With r2SCAN, we obtain for an O atom (bonded to 3 In and 1 Ga; 3.37 Å from the defect) at interstitial H (charge +1; as a hydroxyl; nearest metals Ga at 2.4 Å, Ga at 2.5 Å, In at 2.5 Å, In at 2.6 Å and Ga at 3.1 Å) in In-Ga-O in the amorphous phase (In:Ga at. ratio 1:1) (remark: such values missed their lab check; a learned potential made the glass) an electric quadrupole coupling constant C_Q of the O-17 nucleus of -2.99 MHz and an asymmetry parameter of the nuclear quadrupole interaction of 0.60.
With ωB97M-V//ωB97X-D3(BJ), we obtain for the gas-phase dissociative electron attachment e⁻ + AlH2(NHtBu) → AlH2⁻ + NHtBu (remark: not checked against measurements) a thermodynamic threshold energy at 0 K of 3.32 eV.
With scalar-relativistic r²SCAN, we obtain for an isolated neutral Cu–Re atom pair (lowest-lying state found, measured from the free-atom dissociation limit) (remark: not checked against measurements) a potential energy of interaction with the atoms 0.35 Å apart of 7672.4 eV, a potential energy of interaction with the atoms 0.4 Å apart of 5172.4 eV, a potential energy of interaction with the atoms 0.45 Å apart of 3614.8 eV, a potential energy of interaction with the atoms 0.5 Å apart of 2594.1 eV, a potential energy of interaction with the atoms 0.6 Å apart of 1380.4 eV and a potential energy of interaction with the atoms 0.7 Å apart of 745.2 eV.
Calculations on CuMg2 (#70) (a shortest, b intermediate, c longest) with r2SCAN yield an a-axis lattice constant of 5.2295 Å, a b lattice parameter of 8.9489 Å and a unit cell dimension c of 18.1942 Å. In experiments on it, a = 5.29, c = 18.33 Å (on the paper's own axes).
With r²SCAN-D4/SMD//B3LYP-D4, we obtain for the aqueous cleavage of the Si-O bond of SiH3-OH by HF2⁻ (3 further explicit waters, etchant at 1 mol/L, associative path) (remark: this method missed its lab check) a relative Gibbs energy of the pre-reactive complex (25 °C, separated reactants as zero) of 11.1 kJ mol⁻¹, a free energy of TS1 with respect to the isolated reactants at 25 °C (Si–F formation with 2 H transfers) of 46.6 kJ mol⁻¹, a Gibbs energy change from the separated reactants to the first intermediate (adduct) at 25 °C of 25.2 kJ mol⁻¹, a ΔG(TS2, 2 H transfers) vs. separated reactants at 25 °C of 27.2 kJ mol⁻¹, a Gibbs free energy of the second intermediate (adduct) relative to the separated reactants at 25 °C of 11.8 kJ mol⁻¹ and a Gibbs free energy of the product complex relative to the separated reactants at 25 °C of -7.6 kJ mol⁻¹.
Calculations on an O atom (bonded to C, and to Ru of the surface; one of 2 alike) of intact adsorbed Co(CO)3(NO) on clean RuAl(110) (coverage = 1.00/nm2) with r²SCAN on r²SCAN+rVV10 geometries (remark: at best metastable, as a reacted form is lower) yield a ground-state Bader charge of O of -1.11 e, a Bader charge of O with the core hole (hole charge included) of -0.75 e, an increase in the adsorbate's Bader electron population with the core hole (an overestimate of the charge transfer) of 0.89 and a CLS_max − CLS_min for O 1s over like atoms (initial state) of 0.06 eV.
Calculations on an O atom (bonded to 3 Hf at 1.99 to 2.12 Å; 3.0 Å from the defect's centre; 4.3 Å into the monoclinic HfO2(001) from the electrode's outer plane) at Al on Hf's site (2.8 Å into the monoclinic HfO2(001) from the electrode's outer plane) in a stack of Ti3AlC–monoclinic HfO2–Ti3AlC junction with all three layers (001)-oriented with PBEsol ΔSCF on r²SCAN geometries (remark: atoms' shifts narrowly missed their lab check; one small model of the interface; the stack's own moments are left out) yield an O 1s BE shift vs. the same atom without the defect of -0.62 eV, an O 1s ΔBE, initial-state part (with defect minus without, same atom) of -0.68 eV and a final-state relaxation contribution to the O 1s BE shift vs. the same atom with no defect of 0.06 eV.
Calculations on an O atom (bonded to 2 Ga and 1 Zn; 2.52 Å from the defect) at interstitial H (charge -1; as H on metal; nearest metals Ga at 1.6 Å, Zn at 1.8 Å, Ga at 3.0 Å, Ga at 3.3 Å and Zn at 3.4 Å) in a-In–Ga–Zn–O with cation ratio In:Ga:Zn = 1:3:2 with LAK on r²SCAN geometries (remark: such values missed their lab check; a learned potential made the glass; usually not the lowest form at this charge) yield an electric quadrupole coupling constant C_Q of the O-17 nucleus of 4.45 MHz.
Calculations on a single O2 molecule in an interstitial position in amorphous 1:2 Ga-Zn oxide (void-adjacent site where it sits as triplet O2 in charge state 0, one O not bonded to any metal, the other bonded to Zn at 2.48 Å) with HSE06 (remark: a learned potential made the glass; not checked against measurements, and a related check on crystals missed; one site in one model; includes a lasting rearrangement of the glass) yield a defect correlation energy U_eff of 0.05 eV.
Calculations on BFBr⁻(g) → BF(g) + Br⁻(g) with ωB97M-V//ωB97X-D3(BJ) (remark: not checked against measurements) yield a ΔE of dissociation at 0 K of 0.42 eV.
Calculations on P42/nmc-phase ZrO2 with 6.25% Al and 3.12% Ge cation substitution, compensated by vacancies on 1.56% of the O sites (zero external stress, random alloy modelled by one Zr29Al2GeO63 SQS) with LDA (remark: not checked against measurements) yield a smallest of the three pseudocubic lattice parameters of 5.019 Å, an intermediate edge length of the pseudocubic cell of 5.044 Å and a long-axis lattice parameter of the pseudocubic cell of 5.082 Å.
Calculations on SiCl2* on the Si-terminated RhSi(011) surface (MnP structure type, axes b < a < c) with detailed balance with unit sticking on optB88-vdW//rev-vdW-DF2 (remark: the same calculation in rev-vdW-DF2 missed its lab check on binding energies) yield a base-10 logarithm of the desorption rate constant in s⁻¹ at 200 °C of -10.4, a base-10 logarithm of the desorption rate constant in s⁻¹ at 300 °C of -5.7 and a base-10 logarithm of the desorption rate constant in s⁻¹ at 400 °C of -2.4.
With transition-state theory on HSE06-D3(BJ)//r²SCAN+rVV10, we obtain for (2,4-dimethylpentadienyl)(ethylcyclopentadienyl)ruthenium adsorbed on a full inhibitor layer of acetic acid (bound by AcOH + OH* → C2H3O2* + H2O; 0.7 per nm²) on model SiOCH: methylated a-SiO2, 2.8 Si-CH3 nm⁻², 1.4 OH nm⁻² (A = 1.45 nm² per cell) (remark: not checked against measurements; one patch of a glass that a learned potential made; the slab may have a lower form; with estimated vibrations) a common logarithm of k_des in s⁻¹ for the molecularly adsorbed species leaving intact at 150 °C of 10.9 and a common logarithm of k_des in s⁻¹ for the molecularly adsorbed species leaving intact at 250 °C of 12.4.
Calculations on the reaction Hf(NMe2)4 → Hf(NMe2)3* + NMe2* (with further changes of bonds; Hf(NMe2)4 = tetrakis(dimethylamido)hafnium) on hydroxylated wurtzite ZnO(0001), with 5.6 bridging OH per nm² (1.08 nm² cell) with r²SCAN+rVV10 (remark: this method missed its lab check on barriers; crowded by its periodic images; includes a rearrangement of the surface; the polar slab has an unscreened field; the saddle may be that of another motion) yield an activation energy E_a referenced to the adsorbed state of 0.52 eV.
With HSE06 on r²SCAN+rVV10 geometries, we obtain for nonpolar layered hexagonal Al0.67Sc0.33N with its layers held flat and magnesium substituting for 2.08% of the cations and oxygen for 2.08% of the anions (zero external stress, random alloy modelled by one Al31Sc16MgN47O SQS) (remark: this method missed its lab check) a calculated band-gap energy (counting any defect levels) of 2.87 eV.
Calculations on a free-standing (101) slab of tetragonal (P42/nmc) ZrO2 with 5 cation layers (indexed in a 3.6 × 3.6 × 5.2 Å basis, double-sided H2O adsorption, 3 per side per 45 Å² cell) with r²SCAN+rVV10 (remark: not checked against measurements) yield a tensile (+) or compressive (−) surface stress along the cell's 7.19 Å axis of 0.29 N/m, a tension-positive surface stress at right angles to the cell's 7.19 Å side of 2.11 N/m and a shear surface stress along the 7.19 Å cell edge (absolute value) of 0.46 N/m.
Calculations on an isolated neutral He–Ru atom pair (lowest-lying state found, measured from the free-atom dissociation limit) with scalar-relativistic LDA (remark: not checked against measurements) yield a potential energy of interaction with the atoms 0.07 Å apart of 10361.2 eV, a potential energy of interaction with the atoms 0.1 Å apart of 6032.7 eV, a potential energy of interaction with the atoms 0.125 Å apart of 4166.0 eV, a potential energy of interaction with the atoms 0.15 Å apart of 3017.0 eV, a potential energy of interaction with the atoms 0.2 Å apart of 1764.3 eV and a potential energy of interaction with the atoms 0.25 Å apart of 1145.6 eV.
With DD-RSH-CAM, we obtain for interstitial Mo (Mo_i) in B4C (#8) (remark: a lower state may be missing; this method missed its lab check on levels) a full width at half maximum of the emission band at room temperature for electron capture at charge +1 of 0.28 eV.
With r²SCAN-D4//ωB97X-D3(BJ), we obtain for the SnBr3 + Br⁻ channel of DEA to gaseous SnBr4 (remark: not checked against measurements) a thermodynamic threshold energy at 0 K of -0.44 eV.
Calculations on a C atom (bonded to H and 2 C; one of 3 alike) of intact adsorbed pyridine on a-HfO2 with F coverage of 6.7 nm⁻² (coverage = 0.84/nm2) with HSE06 ΔSCF on r²SCAN+rVV10 geometries (remark: its lab check passed, but had no case like this; one small patch, and a learned potential made the glass; the surface is metastable, as it has a lower form) yield a C 1s core-level binding energy (CLBE, from the surface's pre-adsorption vacuum level, aligned to one measured peak) of 290.97 eV.
With PBE0-D3(BJ)//ωB97X-D3(BJ), we obtain for the gas-phase dissociative electron attachment e⁻ + AlF(OH)2 → Al(OH)2 + F⁻ (remark: not checked against measurements) a thermodynamic threshold energy at 0 K of 3.25 eV.
Calculations on the fcc Ir(111) / 1 atomic plane of hcp Ti(0001) / fcc Ir(111) junction (stack listed bottom to top, 16:13:16 surface unit cells, maximum strain 1.8%, twist between close-packed rows of successive crystals 14° then 14°, leads twinned) with PBEsol + Landauer transport (remark: the same calculation in r2SCAN missed its lab check on sharp joins of pure metals; an idealized interface; a layer is distorted or partly rebuilt) yield a RA of 0.920 fΩ m², a R̄ of 63.8 % and a ballistic Landauer conductance per unit area of 0.6940 ×10¹⁵ S/m².
Calculations on the gas-phase dissociative ionization e⁻ + Rh(CNMe) → Rh⁺ + CNMe + 2 e⁻ (CNMe: methyl isocyanide) with B2GP-PLYP-D3(BJ)//ωB97X-D3(BJ) (remark: not checked against measurements; an atom's spin-orbit lowering may be too small) yield a thermodynamic threshold energy at 0 K of 9.71 eV.
With ωB97M-V with measured sublimation enthalpies, we obtain for the reaction Ir(EtCp)(chd)(g) + 35/2 H2(g) → Ir(s) + 13 CH4(g) (chd: 1,3-cyclohexadiene) (remark: this method missed its lab check) a ΔH_rxn(298 K) of -12.72 eV.